Simulation summary

Al2GaTe3 (20-1) surface in C2/m, #12
functional: r2SCAN+D4
surface energy γ: 0.10 J/m²

HfSc3Si8 (110) surface in Pmm2, #25
functional: r2SCAN
surface energy γ: 1.45 J/m²